In2BiSe in #164 / HSE06 (remark: without spin-orbit coupling) / calculated electronic band gap 0.00 eV
NaBi4Cu3W8O32 in P-1 / HSE06 / volume per atom 13.4 Å^3/atom